Computed values

| formula | case | functional | remark | result |
|---|---|---|---|---|
| InGaZnO4 (amorphous, low density, 4.75 g/cm³) | O atom (of those within 4 Å) whose 1s level changes most at an O vacancy (charge 0) | r2SCAN with half a core hole | such values missed their lab check; a learned potential made the glass; some sites aren't minima in HSE06; some sites include a lasting rearrangement of the glass | mean O K-edge absorption centroid energy of the 5 O atoms bonded to 2 In and 1 Zn (window 528–548 eV, broadening 1 eV, energy scale calibrated to the measured peak of ZnO) 538.43 eV; E_centroid (O K-edge XAS, 528–548 eV, 1 eV broadening, calibrated to expt. ZnO peak, avg. of the 6 sites bonded to 1 In + 1 Ga + 1 Zn) 538.68 eV; E_onset(defect) − E_onset(defect-free) for the O K edge of the same atom, averaged over 32 sites -0.51 eV; lowest value over 32 sites of the oxygen K-edge X-ray absorption onset shift, referenced to the same atom without the defect -1.51 eV; O K-edge XANES onset shift vs. the same atom without the defect (max of 32 sites) 0.23 eV; site-to-site variation in the shift of the oxygen K-edge onset (1σ, 32 sites) 0.38 eV |
| amorphous In-Ga-Zn oxide (In:Ga:Zn = 3:1:2) | random O atom, defect-free | r2SCAN with half a core hole | such values missed their lab check; a learned potential made the glass | centroid of the O K-edge X-ray absorption spectrum between 528 and 548 eV, broadened by 1 eV, aligned to the experimental peak of ZnO and averaged over 56 sites 538.66 eV; lowest O K-edge XAS centroid among 56 sites (528–548 eV window, 1 eV broadening, aligned to the experimental peak of ZnO) 538.25 eV; center of gravity of the O K-edge absorption spectrum between 528 and 548 eV (broadened by 1 eV, calibrated against the measured peak of ZnO, highest of 56 sites) 539.39 eV; 1σ width of the distribution of O K-edge spectral centroids over 56 absorbing sites 0.27 eV; mean O K-edge absorption centroid energy of the 3 O atoms bonded to 2 In and 1 Ga (window 528–548 eV, broadening 1 eV, energy scale calibrated to the measured peak of ZnO) 538.61 eV; E_centroid (O K-edge XAS, 528–548 eV, 1 eV broadening, calibrated to expt. ZnO peak, avg. of the 4 sites bonded to 2 In + 1 Ga + 1 Zn) 538.73 eV |